Calculated properties

Calculations on an O atom (bonded to 1 Ga and 2 Zn at 1.79 to 2.02 Å) in InGaZnO$_{4}$ quenched into the amorphous state at 3 K ps⁻¹ (defect-free, quenched sample 7) with HSE06 on r2SCAN geometries (remark: such values missed their lab check; a learned potential made the glass) yield a ¹⁷O quadrupole coupling constant (C_Q) of 4.97 MHz.